LAK with a full core hole on r²SCAN geometries run on a-InZnO (In:Zn = 1:5), O atom (neighbours Zn at 1.96 Å (which has 4 O), Zn at 2.08 Å (4 O), Zn at 2.08 Å (4 O), In at 2.09 Å (5 O)), defect-free, quenched sample 6, rearranged to a lower-energy structure, broadened by 1 eV, energy axis aligned to the experimental ZnO peak (remark: such values missed their lab check; a learned potential made the glass) finished: onset energy of the oxygen K-edge NEXAFS spectrum at the 0.25 Mb level = 531.57 eV, centroid energy of the O K-edge absorption spectrum between 528 and 548 eV = 538.54 eV, photon energy of the 1st of 3 absorption maxima at the oxygen K edge = 533.0 eV, photon energy of O K-edge absorption peak 2 of 3 = 535.4 eV, energy of the 3rd of 3 absorption maxima at the oxygen K edge = 538.6 eV
r²SCAN with half a core hole run on a-GaZnO (Ga:Zn = 1:2), O atom (neighbours Zn at 1.86 Å (which has 4 O), Zn at 1.88 Å (4 O), Zn at 1.91 Å (4 O)), defect-free, melt-quenched sample 6, broadened by 1 eV, energy scale aligned to the experimental peak of ZnO (remark: such values missed their lab check; a learned potential made the glass) finished: onset energy of the oxygen K-edge NEXAFS spectrum at the 0.25 Mb level = 531.41 eV, centroid energy of the O K-edge absorption spectrum between 528 and 548 eV = 538.84 eV, photon energy of the 1st of 2 absorption maxima at the oxygen K edge = 536.2 eV, photon energy of O K-edge absorption peak 2 of 2 = 538.1 eV
LAK with a full core hole on r²SCAN geometries run on a-InGaZnO (In:Ga:Zn = 5:1:3), hydroxyl's O at interstitial H (charge +1) (remark: such values missed their lab check; a learned potential made the glass; some sites aren't minima in HSE06; some sites include a lasting rearrangement of the glass) finished: mean of 25 site-resolved O K-edge NEXAFS onsets (threshold of 0.25 Mb, spectra broadened by 1 eV and calibrated to the experimental peak of ZnO) = 533.34 eV, min E_onset of the O K edge (25 sites, σ_abs = 0.25 Mb, broadening 1 eV, aligned to exp. ZnO peak) = 532.47 eV, maximum O K-edge absorption onset over 25 sites (cross-section threshold 0.25 Mb, 1 eV broadening, calibrated to the measured ZnO peak) = 533.99 eV, 1σ scatter of the O K-edge XAS onset over 25 sites = 0.43 eV, average O K-edge NEXAFS onset energy (8 sites each bonded to 2 In and 1 Zn, 0.25 Mb cross-section criterion, 1 eV broadening, aligned using the experimental ZnO peak) = 533.27 eV, mean O K-edge absorption onset over the 7 sites bonded to 3 In (cross-section threshold 0.25 Mb, 1 eV broadening, calibrated to the measured ZnO peak) = 533.01 eV
r²SCAN with a full core hole run on a-InGaZnO (In:Ga:Zn = 2:2:1), O atom (of a hydroxyl; neighbours Zn at 2.04 Å (which has 5 O), In at 2.23 Å (6 O), In at 2.38 Å (7 O); H at 0.970 Å; 0.97 Å from the defect) at interstitial H (charge +1; as a hydroxyl; nearest metals In at 2.5 Å, In at 2.7 Å, In at 2.7 Å, In at 2.7 Å and Zn at 2.7 Å), 1 eV line broadening, absolute energy scale set by the measured peak of ZnO (remark: such values missed their lab check; a learned potential made the glass; includes a lasting rearrangement of the glass) finished: onset energy of the oxygen K-edge NEXAFS spectrum at the 0.25 Mb level = 533.48 eV, centroid energy of the O K-edge absorption spectrum between 528 and 548 eV = 539.50 eV, photon energy of the 1st of 2 absorption maxima at the oxygen K edge = 536.7 eV, photon energy of O K-edge absorption peak 2 of 2 = 541.3 eV
LAK with a full core hole on r²SCAN geometries run on amorphous In-Ga oxide (In:Ga = 2:1), O atom (neighbours In at 2.06 Å (which has 6 O), In at 2.09 Å (5 O), In at 2.12 Å (6 O), In at 2.36 Å (6 O)), defect-free, quenched sample 4, 1 eV broadening, energy scale calibrated to ZnO's measured peak (remark: such values missed their lab check; a learned potential made the glass) finished: onset energy of the oxygen K-edge NEXAFS spectrum at the 0.25 Mb level = 531.68 eV, centroid energy of the O K-edge absorption spectrum between 528 and 548 eV = 538.63 eV, photon energy of the 1st of 4 absorption maxima at the oxygen K edge = 533.3 eV, photon energy of O K-edge absorption peak 2 of 4 = 536.6 eV, energy of the 3rd of 4 absorption maxima at the oxygen K edge = 539.7 eV, 4th peak energy in O K-XANES (of 4 peaks) = 545.3 eV
r²SCAN with half a core hole run on a-Ga2O3, O atom (neighbours Ga at 1.86 Å (which has 4 O), Ga at 1.87 Å (4 O), Ga at 1.92 Å (4 O); 2.07 Å from the defect) at an O vacancy (charge +2; the missing O was bonded to 3 Ga; nearest metals Ga at 2.1 Å, Ga at 2.2 Å, Ga at 3.0 Å, Ga at 3.1 Å and Ga at 3.3 Å), 1 eV line broadening, absolute energy scale set by the measured peak of ZnO (remark: such values missed their lab check; a learned potential made the glass) finished: onset energy of the oxygen K-edge NEXAFS spectrum at the 0.25 Mb level = 533.10 eV, centroid energy of the O K-edge absorption spectrum between 528 and 548 eV = 539.27 eV, photon energy of the 1st of 3 absorption maxima at the oxygen K edge = 534.3 eV, photon energy of O K-edge absorption peak 2 of 3 = 537.3 eV, energy of the 3rd of 3 absorption maxima at the oxygen K edge = 540.1 eV
r²SCAN with a full core hole run on a-InGaZnO (In:Ga:Zn = 2:3:1), O atom (neighbours Ga at 1.88 Å (which has 5 O), Zn at 1.97 Å (4 O), Zn at 2.01 Å (4 O), Ga at 2.06 Å (5 O)), defect-free, melt-quenched sample 5, broadened by 1 eV, energy scale aligned to the experimental peak of ZnO (remark: such values missed their lab check; a learned potential made the glass) finished: onset energy of the oxygen K-edge NEXAFS spectrum at the 0.25 Mb level = 532.80 eV, centroid energy of the O K-edge absorption spectrum between 528 and 548 eV = 539.11 eV, photon energy of the 1st of 4 absorption maxima at the oxygen K edge = 534.7 eV, photon energy of O K-edge absorption peak 2 of 4 = 537.1 eV, energy of the 3rd of 4 absorption maxima at the oxygen K edge = 540.9 eV, 4th peak energy in O K-XANES (of 4 peaks) = 546.2 eV
LAK with a full core hole on r²SCAN geometries run on a-GaZnO (Ga:Zn = 5:1), O atom (of a hydroxyl; neighbours Ga at 1.83 Å (which has 4 O), Ga at 2.06 Å (5 O); H at 0.973 Å; 0.97 Å from the defect) at interstitial H (charge +1; as a hydroxyl; nearest metals Ga at 2.4 Å, Zn at 2.6 Å, Ga at 2.6 Å, Zn at 3.1 Å and Ga at 3.1 Å), 1 eV line broadening, absolute energy scale set by the measured peak of ZnO (remark: such values missed their lab check; a learned potential made the glass; includes a lasting rearrangement of the glass) finished: onset energy of the oxygen K-edge NEXAFS spectrum at the 0.25 Mb level = 533.92 eV, centroid energy of the O K-edge absorption spectrum between 528 and 548 eV = 539.76 eV, photon energy of the 1st of 3 absorption maxima at the oxygen K edge = 536.6 eV, photon energy of O K-edge absorption peak 2 of 3 = 539.8 eV, energy of the 3rd of 3 absorption maxima at the oxygen K edge = 542.2 eV
r²SCAN with a full core hole run on a-InGaO (In:Ga = 1:5), O atom (neighbours Ga at 1.88 Å (which has 4 O), Ga at 1.89 Å (4 O), Ga at 1.98 Å (4 O); 2.21 Å from the defect) at an O vacancy (charge +2; the missing O was bonded to 1 In and 2 Ga; nearest metals Ga at 2.1 Å, Ga at 2.4 Å, In at 2.5 Å, Ga at 3.6 Å and Ga at 3.6 Å), 1 eV line broadening, absolute energy scale set by the measured peak of ZnO (remark: such values missed their lab check; a learned potential made the glass; includes a lasting rearrangement of the glass) finished: onset energy of the oxygen K-edge NEXAFS spectrum at the 0.25 Mb level = 532.52 eV, centroid energy of the O K-edge absorption spectrum between 528 and 548 eV = 538.22 eV, photon energy of the 1st of 2 absorption maxima at the oxygen K edge = 533.9 eV, photon energy of O K-edge absorption peak 2 of 2 = 538.4 eV
LAK with a full core hole on r²SCAN geometries run on a-InZnO (In:Zn = 2:1), O atom (neighbours Zn at 1.97 Å (which has 4 O), Zn at 2.00 Å (4 O), In at 2.16 Å (6 O), In at 2.41 Å (5 O)), defect-free, melt-quenched sample 5, broadened by 1 eV, energy scale aligned to the experimental peak of ZnO (remark: such values missed their lab check; a learned potential made the glass) finished: onset energy of the oxygen K-edge NEXAFS spectrum at the 0.25 Mb level = 531.48 eV, centroid energy of the O K-edge absorption spectrum between 528 and 548 eV = 538.22 eV, photon energy of the 1st of 3 absorption maxima at the oxygen K edge = 533.6 eV, photon energy of O K-edge absorption peak 2 of 3 = 536.8 eV, energy of the 3rd of 3 absorption maxima at the oxygen K edge = 545.0 eV
LAK with a full core hole on r²SCAN geometries run on a-InGaZnO4 (cooling rate 270 K/ps), O atom (neighbours Ga at 1.89 Å (which has 4 O), Ga at 1.97 Å (4 O), In at 2.16 Å (4 O); 2.27 Å from the defect) at an O vacancy (charge +2; the missing O was bonded to 2 In and 1 Ga; nearest metals Ga at 2.1 Å, In at 2.4 Å, In at 2.8 Å, Ga at 3.5 Å and In at 3.8 Å), 1 eV line broadening, absolute energy scale set by the measured peak of ZnO (remark: such values missed their lab check; a learned potential made the glass; includes a lasting rearrangement of the glass) finished: onset energy of the oxygen K-edge NEXAFS spectrum at the 0.25 Mb level = 531.83 eV, centroid energy of the O K-edge absorption spectrum between 528 and 548 eV = 538.60 eV, photon energy of the 1st of 3 absorption maxima at the oxygen K edge = 534.4 eV, photon energy of O K-edge absorption peak 2 of 3 = 540.6 eV, energy of the 3rd of 3 absorption maxima at the oxygen K edge = 544.0 eV
LAK with a full core hole on r²SCAN geometries run on a-GaZnO (Ga:Zn = 1:1), O atom (neighbours Ga at 1.88 Å (which has 4 O), Zn at 1.97 Å (4 O), Ga at 2.00 Å (6 O)), defect-free, melt-quenched sample 7, broadened by 1 eV, energy scale aligned to the experimental peak of ZnO (remark: such values missed their lab check; a learned potential made the glass) finished: onset energy of the oxygen K-edge NEXAFS spectrum at the 0.25 Mb level = 532.12 eV, centroid energy of the O K-edge absorption spectrum between 528 and 548 eV = 538.44 eV, photon energy of the 1st of 4 absorption maxima at the oxygen K edge = 534.9 eV, photon energy of O K-edge absorption peak 2 of 4 = 538.2 eV, energy of the 3rd of 4 absorption maxima at the oxygen K edge = 542.1 eV, 4th peak energy in O K-XANES (of 4 peaks) = 544.5 eV
LAK with a full core hole on r²SCAN geometries run on a-In2O3, O atom (of those within 4 Å) whose 1s level changes most at an O vacancy (charge +2) (remark: such values missed their lab check; a learned potential made the glass; some sites aren't minima in HSE06; some sites include a lasting rearrangement of the glass) finished: mean of 29 site-resolved O K-edge NEXAFS onsets (threshold of 0.25 Mb, spectra broadened by 1 eV and calibrated to the experimental peak of ZnO) = 531.13 eV, min E_onset of the O K edge (29 sites, σ_abs = 0.25 Mb, broadening 1 eV, aligned to exp. ZnO peak) = 530.49 eV, maximum O K-edge absorption onset over 29 sites (cross-section threshold 0.25 Mb, 1 eV broadening, calibrated to the measured ZnO peak) = 532.00 eV, 1σ scatter of the O K-edge XAS onset over 29 sites = 0.38 eV, mean O K-edge absorption onset over the 17 sites bonded to 3 In (cross-section threshold 0.25 Mb, 1 eV broadening, calibrated to the measured ZnO peak) = 531.05 eV, mean O K-edge absorption onset over the 11 sites bonded to 4 In (cross-section threshold 0.25 Mb, 1 eV broadening, calibrated to the measured ZnO peak) = 531.21 eV
LAK with a full core hole on r²SCAN geometries run on a-InGaZnO (In:Ga:Zn = 1:4:1), O atom (neighbours Ga at 1.82 Å (which has 4 O), Zn at 2.00 Å (4 O), In at 2.18 Å (6 O)), defect-free, melt-quenched sample 5, broadened by 1 eV, energy scale aligned to the experimental peak of ZnO (remark: such values missed their lab check; a learned potential made the glass) finished: onset energy of the oxygen K-edge NEXAFS spectrum at the 0.25 Mb level = 531.96 eV, centroid energy of the O K-edge absorption spectrum between 528 and 548 eV = 538.52 eV, photon energy of the 1st of 3 absorption maxima at the oxygen K edge = 534.3 eV, photon energy of O K-edge absorption peak 2 of 3 = 538.0 eV, energy of the 3rd of 3 absorption maxima at the oxygen K edge = 544.8 eV
LAK with a full core hole on r²SCAN geometries run on a-InGaO (In:Ga = 1:1), O atom (neighbours Ga at 1.87 Å (which has 5 O), In at 2.13 Å (6 O), In at 2.20 Å (6 O), In at 2.31 Å (6 O)), defect-free, melt-quenched sample 7, broadened by 1 eV, energy scale aligned to the experimental peak of ZnO (remark: such values missed their lab check; a learned potential made the glass) finished: onset energy of the oxygen K-edge NEXAFS spectrum at the 0.25 Mb level = 532.10 eV, centroid energy of the O K-edge absorption spectrum between 528 and 548 eV = 538.77 eV, photon energy of the 1st of 3 absorption maxima at the oxygen K edge = 533.7 eV, photon energy of O K-edge absorption peak 2 of 3 = 537.8 eV, energy of the 3rd of 3 absorption maxima at the oxygen K edge = 540.2 eV
r²SCAN with a full core hole run on a-InGaZnO (In:Ga:Zn = 10:1:1), O atom (neighbours In at 2.15 Å (which has 5 O), In at 2.23 Å (5 O), In at 2.29 Å (6 O), In at 2.33 Å (5 O)), defect-free, melt-quenched sample 6, broadened by 1 eV, energy scale aligned to the experimental peak of ZnO (remark: such values missed their lab check; a learned potential made the glass) finished: onset energy of the oxygen K-edge NEXAFS spectrum at the 0.25 Mb level = 531.20 eV, centroid energy of the O K-edge absorption spectrum between 528 and 548 eV = 537.92 eV, photon energy of the 1st of 2 absorption maxima at the oxygen K edge = 532.7 eV, photon energy of O K-edge absorption peak 2 of 2 = 537.7 eV
r²SCAN with a full core hole run on a-InGaZnO (In:Ga:Zn = 2:1:3), O atom (neighbours Zn at 1.96 Å (which has 5 O), Zn at 2.06 Å (4 O), In at 2.17 Å (5 O), In at 2.31 Å (5 O)), defect-free, melt-quenched sample 7, broadened by 1 eV, energy scale aligned to the experimental peak of ZnO (remark: such values missed their lab check; a learned potential made the glass) finished: onset energy of the oxygen K-edge NEXAFS spectrum at the 0.25 Mb level = 531.78 eV, centroid energy of the O K-edge absorption spectrum between 528 and 548 eV = 538.19 eV, photon energy of the 1st of 2 absorption maxima at the oxygen K edge = 533.3 eV, photon energy of O K-edge absorption peak 2 of 2 = 541.4 eV
r²SCAN with half a core hole run on a-InZnO (In:Zn = 1:2), O atom (of a hydroxyl; neighbours Zn at 1.89 Å (which has 4 O), Zn at 1.94 Å (4 O), Zn at 2.05 Å (4 O); H at 1.060 Å; 1.06 Å from the defect) at interstitial H (charge +1; as a hydroxyl; nearest metals Zn at 2.4 Å, Zn at 2.4 Å, Zn at 2.5 Å, Zn at 2.6 Å and In at 2.6 Å), 1 eV line broadening, absolute energy scale set by the measured peak of ZnO (remark: such values missed their lab check; a learned potential made the glass) finished: onset energy of the oxygen K-edge NEXAFS spectrum at the 0.25 Mb level = 533.47 eV, centroid energy of the O K-edge absorption spectrum between 528 and 548 eV = 540.57 eV, photon energy of the 1st of 3 absorption maxima at the oxygen K edge = 538.4 eV, photon energy of O K-edge absorption peak 2 of 3 = 541.6 eV, energy of the 3rd of 3 absorption maxima at the oxygen K edge = 546.3 eV
LAK with a full core hole on r²SCAN geometries run on a-InGaZnO (In:Ga:Zn = 1:3:6), O atom (neighbours Zn at 1.92 Å (which has 4 O), Ga at 1.94 Å (5 O), Zn at 1.96 Å (4 O), Zn at 2.09 Å (4 O)), defect-free, melt-quenched sample 7, broadened by 1 eV, energy scale aligned to the experimental peak of ZnO (remark: such values missed their lab check; a learned potential made the glass) finished: onset energy of the oxygen K-edge NEXAFS spectrum at the 0.25 Mb level = 532.01 eV, centroid energy of the O K-edge absorption spectrum between 528 and 548 eV = 539.11 eV, photon energy of the 1st of 4 absorption maxima at the oxygen K edge = 535.1 eV, photon energy of O K-edge absorption peak 2 of 4 = 537.1 eV, energy of the 3rd of 4 absorption maxima at the oxygen K edge = 539.8 eV, 4th peak energy in O K-XANES (of 4 peaks) = 543.7 eV
r²SCAN with a full core hole run on a-GaZnO (Ga:Zn = 2:1), O atom (neighbours Ga at 1.87 Å (which has 4 O), Ga at 1.87 Å (4 O), Zn at 1.92 Å (4 O); 3.9 Å from the defect) at an O vacancy (charge 0; the missing O was bonded to 3 Ga; nearest metals Ga at 1.4 Å, Ga at 2.2 Å, Ga at 2.8 Å, Zn at 3.3 Å and Ga at 3.3 Å), 1 eV line broadening, absolute energy scale set by the measured peak of ZnO (remark: such values missed their lab check; a learned potential made the glass) finished: onset energy of the oxygen K-edge NEXAFS spectrum at the 0.25 Mb level = 532.64 eV, centroid energy of the O K-edge absorption spectrum between 528 and 548 eV = 538.83 eV, photon energy of the 1st of 3 absorption maxima at the oxygen K edge = 533.7 eV, photon energy of O K-edge absorption peak 2 of 3 = 537.2 eV, energy of the 3rd of 3 absorption maxima at the oxygen K edge = 540.5 eV
LAK with a full core hole on r²SCAN geometries run on a-InZnO (In:Zn = 5:1), O atom (neighbours Zn at 1.91 Å (which has 4 O), Zn at 1.94 Å (5 O), In at 2.07 Å (5 O), In at 2.34 Å (6 O)), defect-free, melt-quenched sample 5, broadened by 1 eV, energy scale aligned to the experimental peak of ZnO (remark: such values missed their lab check; a learned potential made the glass) finished: onset energy of the oxygen K-edge NEXAFS spectrum at the 0.25 Mb level = 531.72 eV, centroid energy of the O K-edge absorption spectrum between 528 and 548 eV = 538.63 eV, photon energy of the 1st of 2 absorption maxima at the oxygen K edge = 534.7 eV, photon energy of O K-edge absorption peak 2 of 2 = 545.9 eV
r²SCAN with half a core hole run on amorphous In-Ga oxide (In:Ga = 3:1), O atom (neighbours In at 2.08 Å (which has 5 O), In at 2.11 Å (6 O), In at 2.12 Å (6 O)), defect-free, quenched sample 5, 1 eV broadening, energy scale calibrated to ZnO's measured peak (remark: such values missed their lab check; a learned potential made the glass) finished: onset energy of the oxygen K-edge NEXAFS spectrum at the 0.25 Mb level = 531.40 eV, centroid energy of the O K-edge absorption spectrum between 528 and 548 eV = 538.48 eV, photon energy of the 1st of 3 absorption maxima at the oxygen K edge = 533.2 eV, photon energy of O K-edge absorption peak 2 of 3 = 535.5 eV, energy of the 3rd of 3 absorption maxima at the oxygen K edge = 538.7 eV
r²SCAN with half a core hole run on a-InGaZnO (In:Ga:Zn = 4:1:1), O atom (neighbours Zn at 1.95 Å (which has 4 O), Zn at 1.99 Å (4 O), In at 2.07 Å (5 O), In at 2.20 Å (6 O)), defect-free, melt-quenched sample 6, broadened by 1 eV, energy scale aligned to the experimental peak of ZnO (remark: such values missed their lab check; a learned potential made the glass) finished: onset energy of the oxygen K-edge NEXAFS spectrum at the 0.25 Mb level = 532.08 eV, centroid energy of the O K-edge absorption spectrum between 528 and 548 eV = 538.74 eV, photon energy of the 1st of 2 absorption maxima at the oxygen K edge = 536.1 eV, photon energy of O K-edge absorption peak 2 of 2 = 539.8 eV
r²SCAN with a full core hole run on a-InGaZnO (In:Ga:Zn = 1:1:2), O atom (neighbours Ga at 1.92 Å (which has 4 O), Zn at 1.97 Å (4 O), Zn at 1.99 Å (4 O), Zn at 2.05 Å (4 O); 2.48 Å from the defect) at an O vacancy (charge +2; the missing O was bonded to 1 In and 3 Zn; nearest metals Zn at 2.0 Å, Zn at 2.0 Å, Zn at 2.3 Å, In at 2.4 Å and In at 3.3 Å), 1 eV line broadening, absolute energy scale set by the measured peak of ZnO (remark: such values missed their lab check; a learned potential made the glass; includes a lasting rearrangement of the glass) finished: onset energy of the oxygen K-edge NEXAFS spectrum at the 0.25 Mb level = 532.53 eV, centroid energy of the O K-edge absorption spectrum between 528 and 548 eV = 538.49 eV, photon energy of the 1st of 3 absorption maxima at the oxygen K edge = 534.6 eV, photon energy of O K-edge absorption peak 2 of 3 = 537.8 eV, energy of the 3rd of 3 absorption maxima at the oxygen K edge = 544.3 eV
r²SCAN with half a core hole run on amorphous In-Ga-Zn oxide (In:Ga:Zn = 2:1:2), O atom (neighbours Zn at 1.91 Å (which has 4 O), Ga at 1.94 Å (5 O), Ga at 1.97 Å (5 O), Zn at 2.25 Å (5 O)), defect-free, quenched sample 6, 1 eV broadening, energy scale calibrated to ZnO's measured peak (remark: such values missed their lab check; a learned potential made the glass) finished: onset energy of the oxygen K-edge NEXAFS spectrum at the 0.25 Mb level = 532.55 eV, centroid energy of the O K-edge absorption spectrum between 528 and 548 eV = 539.51 eV, photon energy of the 1st of 2 absorption maxima at the oxygen K edge = 534.3 eV, photon energy of O K-edge absorption peak 2 of 2 = 541.8 eV
r²SCAN with a full core hole run on a-InGaZnO (In:Ga:Zn = 1:2:1), O atom (neighbours Ga at 1.79 Å (which has 3 O), Ga at 1.87 Å (4 O), Zn at 2.01 Å (4 O); 3.62 Å from the defect) at an O vacancy (charge +2; the missing O was bonded to 1 In, 1 Ga and 1 Zn; nearest metals In at 2.1 Å, Zn at 2.3 Å, Ga at 2.6 Å, Ga at 3.7 Å and Ga at 3.9 Å), 1 eV line broadening, absolute energy scale set by the measured peak of ZnO (remark: such values missed their lab check; a learned potential made the glass) finished: onset energy of the oxygen K-edge NEXAFS spectrum at the 0.25 Mb level = 531.89 eV, centroid energy of the O K-edge absorption spectrum between 528 and 548 eV = 538.80 eV, photon energy of the 1st of 2 absorption maxima at the oxygen K edge = 534.1 eV, photon energy of O K-edge absorption peak 2 of 2 = 538.3 eV
r²SCAN with half a core hole run on a-InGaZnO (In:Ga:Zn = 2:1:1), O atom (neighbours Ga at 1.86 Å (which has 4 O), In at 2.25 Å (4 O), Zn at 2.25 Å (4 O), In at 2.29 Å (6 O); 2.45 Å from the defect) at an O vacancy (charge 0; the missing O was bonded to 1 In, 1 Ga and 1 Zn; nearest metals Ga at 1.5 Å, In at 1.7 Å, Zn at 2.0 Å, Ga at 3.1 Å and Zn at 3.5 Å), 1 eV line broadening, absolute energy scale set by the measured peak of ZnO (remark: such values missed their lab check; a learned potential made the glass) finished: onset energy of the oxygen K-edge NEXAFS spectrum at the 0.25 Mb level = 531.65 eV, centroid energy of the O K-edge absorption spectrum between 528 and 548 eV = 538.33 eV, photon energy of the 1st of 3 absorption maxima at the oxygen K edge = 533.7 eV, photon energy of O K-edge absorption peak 2 of 3 = 535.3 eV, energy of the 3rd of 3 absorption maxima at the oxygen K edge = 539.6 eV
LAK with a full core hole on r²SCAN geometries run on amorphous In-Ga-Zn oxide (In:Ga:Zn = 3:2:1), O atom (neighbours Ga at 1.83 Å (which has 5 O), In at 2.07 Å (5 O), In at 2.13 Å (6 O)), defect-free, quenched sample 7, 1 eV broadening, energy scale calibrated to ZnO's measured peak (remark: such values missed their lab check; a learned potential made the glass) finished: onset energy of the oxygen K-edge NEXAFS spectrum at the 0.25 Mb level = 531.59 eV, centroid energy of the O K-edge absorption spectrum between 528 and 548 eV = 538.59 eV, photon energy of the 1st of 3 absorption maxima at the oxygen K edge = 534.3 eV, photon energy of O K-edge absorption peak 2 of 3 = 537.8 eV, energy of the 3rd of 3 absorption maxima at the oxygen K edge = 544.5 eV
r²SCAN with a full core hole run on amorphous In-Ga oxide (In:Ga = 1:2), O atom (neighbours Ga at 1.87 Å (which has 4 O), Ga at 1.95 Å (6 O), In at 2.14 Å (5 O)), defect-free, quenched sample 7, 1 eV broadening, energy scale calibrated to ZnO's measured peak (remark: such values missed their lab check; a learned potential made the glass) finished: onset energy of the oxygen K-edge NEXAFS spectrum at the 0.25 Mb level = 532.05 eV, centroid energy of the O K-edge absorption spectrum between 528 and 548 eV = 538.70 eV, photon energy of the 1st of 3 absorption maxima at the oxygen K edge = 534.2 eV, photon energy of O K-edge absorption peak 2 of 3 = 538.1 eV, energy of the 3rd of 3 absorption maxima at the oxygen K edge = 543.0 eV
LAK with a full core hole on r²SCAN geometries run on amorphous In-Ga-Zn oxide (In:Ga:Zn = 1:3:2), O atom (neighbours Ga at 1.82 Å (which has 4 O), Ga at 1.88 Å (4 O), Zn at 1.96 Å (3 O); 2.97 Å from the defect) at an O vacancy (charge 0; the missing O was bonded to 1 In and 2 Zn; nearest metals Zn at 1.8 Å, In at 1.8 Å, Zn at 1.8 Å, In at 3.4 Å and In at 3.4 Å), 1 eV broadening, energy scale calibrated to ZnO's measured peak (remark: such values missed their lab check; a learned potential made the glass) finished: onset energy of the oxygen K-edge NEXAFS spectrum at the 0.25 Mb level = 532.45 eV, centroid energy of the O K-edge absorption spectrum between 528 and 548 eV = 538.65 eV, photon energy of the 1st of 2 absorption maxima at the oxygen K edge = 533.9 eV, photon energy of O K-edge absorption peak 2 of 2 = 536.9 eV
LAK with a full core hole on r²SCAN geometries run on a-GaZnO (Ga:Zn = 1:5), O atom (of a hydroxyl; neighbours Ga at 1.89 Å (which has 4 O), Zn at 1.96 Å (4 O); H at 0.988 Å; 0.99 Å from the defect) at interstitial H (charge +1; as a hydroxyl; nearest metals Ga at 2.3 Å, Zn at 2.6 Å, Ga at 2.7 Å, Zn at 2.9 Å and Zn at 3.1 Å), 1 eV line broadening, absolute energy scale set by the measured peak of ZnO (remark: such values missed their lab check; a learned potential made the glass) finished: onset energy of the oxygen K-edge NEXAFS spectrum at the 0.25 Mb level = 533.95 eV, centroid energy of the O K-edge absorption spectrum between 528 and 548 eV = 539.50 eV, oxygen K-shell absorption peak energy E_p (only peak) = 538.6 eV